- W on Ga's site with added H near the interface of amorphous HfO2 on amorphous InGaZnO4, 1.4 Å into the amorphous InGaZnO4 from interface 1: r2SCAN meta-GGA (remark: one site in one model; includes a wider rearrangement of the stack; not checked against measurements) binding energy Eb referenced to an isolated H atom, positive for a bound state, with the defect charge unchanged at +3 2.27 eV
- a-In-Sn-Zn-O (In:Sn:Zn = 1:1:1) containing an H_i defect, Δμ = 0 relative to ½H₂, EF = CBM, sample 2 with 150 atoms: DD-PBE0 (remark: a learned potential made the glass; not checked against measurements) defect formation energy at the lowest-energy site, q = +1 -1.33 eV, minimum E_form over sites (q = -1, non-hydride structures omitted at q = -1) 0.53 eV
- β-Ga₂O₃, N incorporated on the O sublattice neighboring S incorporated on the O sublattice, charge +3, at a 3-fold site of O, C1 symmetry, local vibrational mode: the only one, shared by the defect's N and S: PBEsol at r2SCAN's lattice (remark: its lab check passed, but had no case like this) vibrational wavenumber in the harmonic approximation using a cell with 80 sites and a single k point 877 cm^-1
- CH3C(CH)CH2 adsorbed on Al/Cu-terminated η2-CuAl(001) (axes b < c < a): optB88-vdW//rev-vdW-DF2 (remark: the same calculation in rev-vdW-DF2 missed its lab check) reaction energy of formation from gaseous CH₄ and gaseous H₂ 2.81 eV
- clean C54-TiSi₂(001) slab, S atom (bonded to 2 Si and Ti of the surface) of reacted SF4 (split into S (on Si and Ti), 3 × F (on Ti) and F (on Si and Ti)), coverage 0.64 × 10¹⁴ cm⁻²: RPBE ΔSCF on r2SCAN+rVV10 geometries (remark: not checked against measurements; the thin slab distorts; the surface is metastable, as it has a lower form; other products may be lower) shift in S 2p3/2 core ionisation energy (binding energy plus adsorbate-free surface work function) relative to sulfur attached to 4 F in SF₄ gas -11.19 eV
- Si at the Ir(111)/bcc Ta(110) coincidence interface, solute coverage 1 atom per 0.77 nm², 6:5 coincidence cell, 19.5° rotation, Ta strained 0.8% and -1.3%: DFT (PBEsol) (remark: the same calculation in r2SCAN missed its lab check; an idealized interface, with no sites tried inside the Ta; the conductor would break within itself first) solute-induced change in the work of separation per solute atom in the Rice-Wang model, solute on the Ta side after fracture (negative = embrittling) 0.08 eV
- gas-phase ligand exchange Cu(acac)2 + SiH(CH3)3 → CuH(acac) + Si(CH3)3(OC(CH3)(CHC(CH3)(O))), acac: acetylacetonate: ωB97X-D3(BJ) doublet TS entropy relative to isolated reactants (T = 298 K, p = 1 bar) -177.0 J/(mol K), ZPVE term in the enthalpy barrier for the doublet channel with respect to infinitely separated reactants 2.8 kJ mol⁻¹
- Si–N bond cleavage in SiF₃-NHCH₃ (a cluster model of SiCN) by HF in aqueous solution, 3 extra explicit H2O, [etchant] = 1 M, associative pathway: ωB97M-V/C-PCM//B3LYP-D4 (remark: this method missed its lab check; the change with temperature is unreliable; ωB97M-V's Si-N barriers are far below those from measured etch rates) log10 of the Eyring rate constant per bond (s⁻¹) at 80 °C and 1 M etchant 0.7
- a-In-Si-Zn-O (In:Si:Zn = 3:1:2) containing an H_i defect, simulation cell of 145 atoms, sample ID 6: HSE06 hybrid DFT (remark: a learned potential made the glass; the activation energy is too high, to judge by measurements on In-Ga-Zn oxides) long-range migration barrier from the lowest-energy site, charge state +1 1.15 eV
- transition state of the gas-phase ligand exchange Ru(C2H5)Cp(CO)2 + GeH4 → RuHCp(CO)2 + GeH3CH2CH3, reaction path with spin multiplicity 1: ωB97X-D3(BJ) Ge-C distance (forming bond) 2.26 Å, Ge–C Mayer bond order (forming bond) 0.53
- GaAs(110) whose top Ga and As atoms carry one OH and one H respectively, etch step *Ga + *AsH2 + HBr(g) → *Ga-Br + AsH3(g) (HBr turning AsH2 into AsH3; once the site has reacted with 1 HBr), 1.35 nm² slab cell: rev-vdW-DF2//r2SCAN+rVV10 (remark: not checked against measurements; other bonds change too; the surface is metastable, as it has a lower form) ΔE (separated reactants → separated products, best site) -0.26 eV
- amorphous In-Ga-Zn oxide (In:Ga:Zn = 3:2:1), O atom (bonded to 3 In and 1 Zn; 2.95 Å from the defect) at an O vacancy (charge +2; the missing O was bonded to 1 In and 2 Ga; nearest metals Ga at 1.7 Å, In at 2.4 Å, Ga at 2.9 Å, Ga at 3.0 Å and In at 3.4 Å): HSE06 on r2SCAN geometries (remark: such values missed their lab check; a learned potential made the glass; includes a lasting rearrangement of the glass) ¹⁷O C_Q -2.08 MHz
- β-Si₃N₄(0001) with surface densities of 6.0 NH₂/nm² and 6.0 NH/nm², etch step (*N)2(*NH)SiF + HCl(g) → (*N)(*NH)SiClF + *NH (HCl breaking the Si-N back bond (to *N)), 1.50 nm² slab cell: transition-state theory on r2SCAN+rVV10 (remark: this method missed its lab check on barriers; a higher saddle may lie on the way; the saddle covers only a later part of the step) lg(r/s⁻¹) per free surface site at 250 °C, starting from the gas at a pressure of 1 Torr -13.3, lg(r/s⁻¹) per free surface site at 600 °C, starting from the gas at a pressure of 1 Torr -7.0, base-10 logarithm of the forward rate constant in s⁻¹ at 25 °C, with the adsorbed state as the initial state -31.1, base-10 logarithm of the forward rate constant in s⁻¹ at 250 °C, with the adsorbed state as the initial state -12.1, base-10 logarithm of the forward rate constant in s⁻¹ at 600 °C, with the adsorbed state as the initial state -2.0
- MgCp2 adsorbed on 4H-SiC(0001), with one H on each top Si atom, coverage 1.02 per nm², intact: HSE06-D3//r2SCAN+rVV10 (remark: not checked against measurements) electronic adsorption energy ΔE_ads, exothermic negative -0.45 eV
- reaction RuCp(CO)2* → Ru(CO)2* + (Cp)* on Ru(10-11): rev-vdW-DF2 (remark: this method missed its lab check; a much lower path may exist; DFT didn't follow the whole path) activation barrier relative to the adsorbed reactant 1.48 eV
- amorphous InZnO_x (In/Zn = 1/5), O atom (neighbours Zn at 2.02 Å (which has 3 O), Zn at 2.05 Å (4 O), Zn at 2.08 Å (4 O), Zn at 2.11 Å (4 O), Zn at 2.17 Å (4 O); 2.75 Å from the defect) at an O vacancy (charge 0; the missing O was bonded to 4 Zn; nearest metals Zn at 1.7 Å, Zn at 1.8 Å, Zn at 1.9 Å, Zn at 2.1 Å and Zn at 3.2 Å), 1 eV broadening, energies calibrated against the measured ZnO peak: LAK with a full core hole on r2SCAN geometries (remark: such values missed their lab check; a learned potential made the glass; it may ionize in a larger cell) O K-edge onset energy (σ = 0.25 Mb) 531.94 eV, O K-edge XAS centroid (528–548 eV) 538.17 eV, E_peak (O K-edge XAS, peak 1 of 2) 535.3 eV, O K-edge photoabsorption peak location (no. 2 of 2) 544.9 eV